| formula | space group | system | functional | remark | segregation energy to the dislocation with EF at VBM + 0.64 eV, sign chosen so that positive means attraction [eV] | segregation energy to the dislocation with EF at VBM + 2.23 eV, sign chosen so that positive means attraction [eV] |
|---|---|---|---|---|---|---|
| CSi | F-43m | N_Si substitutional defect at a 90° Shockley partial with Si core, Burgers vector 1/6⟨112⟩, line along ⟨110⟩, glide plane (111), core structure: glide set, with the double-period reconstruction, one defect per 12.3 Å of line | HSE06 on r2SCAN geometries | the same calculation in r2SCAN missed its lab check in Si; the core shifts or is rebuilt, so it depends on the defects' spacing | 2.77 | 3.66 |